First-principles data

Calculations on rhombohedral PbNiF₆ (space group #148) with the RPA on the spins' coupling (on r²SCAN+U's orbitals) (remark: too small to rank the orders) yield a RPA energy difference ΔE = E(AFM) − E(FM) of -2 meV per magnetic atom. With the RPA on the spins' coupling (on r²SCAN+U's orbitals), we obtain for tetragonal FeVSbO₆ (space group #102) a RPA energy difference ΔE = E(AFM) − E(FM) of -23 meV per magnetic atom. Calculations on PrMnO4 (space group I41/amd) with the RPA on the spins' coupling (on r²SCAN+U's orbitals) yield a RPA energy difference ΔE = E(AFM) − E(FM) of -10 meV per magnetic atom. With the RPA on the spins' coupling (on r²SCAN+U's orbitals), we obtain for O3-NaCrO2 (space group R-3m) a RPA energy difference ΔE = E(AFM) − E(FM) of -22 meV per magnetic atom. With the RPA on the spins' coupling (on r²SCAN+U's orbitals), we obtain for trigonal PbMn₂O₆ (space group #162) a RPA energy difference ΔE = E(AFM) − E(FM) of -9 meV per magnetic atom. With the RPA on the spins' coupling (on r²SCAN+U's orbitals), we obtain for orthorhombic neodymium chromite (NdCrO₃) (space group #62) a RPA energy difference ΔE = E(AFM) − E(FM) of -50 meV per magnetic atom and a superexchange interaction via one bridging anion in the random-phase approximation of -8.3 meV. Calculations on orthorhombic Cr₂TiO₅ (space group #63) with the RPA on the spins' coupling (on r²SCAN+U's orbitals) (remark: too small to rank the orders) yield a RPA energy difference ΔE = E(AFM) − E(FM) of 4 meV per magnetic atom. Calculations on trigonal MnCr₂O₈ (space group #147) with the RPA on the spins' coupling (on r²SCAN+U's orbitals) (remark: too small to rank the orders) yield a RPA energy difference ΔE = E(AFM) − E(FM) of 0.0 meV per magnetic atom. Calculations on sarcopside-type Ni3(PO4)2 (space group P21/c) with the RPA on the spins' coupling (on r²SCAN+U's orbitals) (remark: too small to rank the orders) yield a RPA energy difference ΔE = E(AFM) − E(FM) of -3 meV per magnetic atom. With the RPA on the spins' coupling (on r²SCAN+U's orbitals), we obtain for MgMo2O4 (space group Fd-3m) a RPA energy difference ΔE = E(AFM) − E(FM) of -328 meV per magnetic atom. Calculations on tetragonal SrCuF₄ (space group #140) with the RPA on the spins' coupling (on r²SCAN+U's orbitals) (remark: too small to rank the orders) yield a RPA energy difference ΔE = E(AFM) − E(FM) of 0.0 meV per magnetic atom. Calculations on CdMnTe2 (space group R3m) with the RPA on the spins' coupling (on r²SCAN+U's orbitals) yield a RPA energy difference ΔE = E(AFM) − E(FM) of -23 meV per magnetic atom and a superexchange interaction via one bridging anion in the random-phase approximation of -5.8 meV. Calculations on Cr3SeI4Cl3 (space group P3m1) with the RPA on the spins' coupling (on r²SCAN+U's orbitals) (remark: too small to rank the orders) yield a RPA energy difference ΔE = E(AFM) − E(FM) of 0.0 meV per magnetic atom. Calculations on spiroffite (Mn₂Te₃O₈) with the RPA on the spins' coupling (on r²SCAN+U's orbitals) yield a RPA energy difference ΔE = E(AFM) − E(FM) of -9 meV per magnetic atom. With the RPA on the spins' coupling (on r²SCAN+U's orbitals), we obtain for double perovskite strontium copper tellurate (remark: too small to rank the orders) a RPA energy difference ΔE = E(AFM) − E(FM) of -4 meV per magnetic atom. With the RPA on the spins' coupling (on r²SCAN+U's orbitals), we obtain for Ruddlesden-Popper Sr₃Fe₂O₆ a RPA energy difference ΔE = E(AFM) − E(FM) of -186 meV per magnetic atom. With the RPA on the spins' coupling (on r²SCAN+U's orbitals), we obtain for rhombohedral BaMnF₆ (space group #166) (remark: too small to rank the orders) a RPA energy difference ΔE = E(AFM) − E(FM) of 0.0 meV per magnetic atom. Calculations on FeNbO4 (space group C2/m) with the RPA on the spins' coupling (on r²SCAN+U's orbitals) yield a RPA energy difference ΔE = E(AFM) − E(FM) of -81 meV per magnetic atom. Calculations on tetragonal PdCrSbO₆ (space group #102) with the RPA on the spins' coupling (on r²SCAN+U's orbitals) (remark: too small to rank the orders) yield a RPA energy difference ΔE = E(AFM) − E(FM) of -3 meV per magnetic atom. Calculations on monoclinic Li₅Ni₂Fe₅O₁₂ (space group #10) with the RPA on the spins' coupling (on r²SCAN+U's orbitals) yield a RPA energy difference ΔE = E(AFM) − E(FM) of -31 meV per magnetic atom. Calculations on iron metagermanate clinopyroxene with the RPA on the spins' coupling (on r²SCAN+U's orbitals) (remark: too small to rank the orders) yield a RPA energy difference ΔE = E(AFM) − E(FM) of -2 meV per magnetic atom. With the RPA on the spins' coupling (on r²SCAN+U's orbitals), we obtain for tetragonal MgMnTe₂ (space group #115) (u: 2.0) a RPA energy difference ΔE = E(AFM) − E(FM) of -27 meV per magnetic atom and a superexchange interaction via one bridging anion in the random-phase approximation of -6.7 meV. With the RPA on the spins' coupling (on r²SCAN+U's orbitals), we obtain for sarcopside ferrous phosphate a RPA energy difference ΔE = E(AFM) − E(FM) of -7 meV per magnetic atom. With the RPA on the spins' coupling (on r²SCAN+U's orbitals), we obtain for orthorhombic BaCr₂O₄ (space group #59) a RPA energy difference ΔE = E(AFM) − E(FM) of -24 meV per magnetic atom. Calculations on V3Si2O8 (space group P21/c) with the RPA on the spins' coupling (on r²SCAN+U's orbitals) yield a RPA energy difference ΔE = E(AFM) − E(FM) of -15 meV per magnetic atom. Calculations on MnGa2S4 (space group I-4) with the RPA on the spins' coupling (on r²SCAN+U's orbitals) (remark: too small to rank the orders) yield a RPA energy difference ΔE = E(AFM) − E(FM) of -2 meV per magnetic atom. Calculations on triclinic Fe₄Ti₂O₉ (space group #1) with the RPA on the spins' coupling (on r²SCAN+U's orbitals) yield a RPA energy difference ΔE = E(AFM) − E(FM) of -124 meV per magnetic atom. With the RPA on the spins' coupling (on r²SCAN+U's orbitals), we obtain for MgMoF6 (space group R-3) (remark: too small to rank the orders) a RPA energy difference ΔE = E(AFM) − E(FM) of 0.0 meV per magnetic atom. Calculations on rhombohedral Mn₃W(PO₄)₆ (space group #146) with the RPA on the spins' coupling (on r²SCAN+U's orbitals) yield a RPA energy difference ΔE = E(AFM) − E(FM) of -9 meV per magnetic atom. With the RPA on the spins' coupling (on r²SCAN+U's orbitals), we obtain for α-manganese orthogermanate a RPA energy difference ΔE = E(AFM) − E(FM) of -19 meV per magnetic atom. With the RPA on the spins' coupling (on r²SCAN+U's orbitals), we obtain for FeO (space group C2/c) a RPA energy difference ΔE = E(AFM) − E(FM) of -57 meV per magnetic atom. Calculations on rhombohedral MnPtF₆ (space group #148) with the RPA on the spins' coupling (on r²SCAN+U's orbitals) yield a RPA energy difference ΔE = E(AFM) − E(FM) of 1 meV per magnetic atom.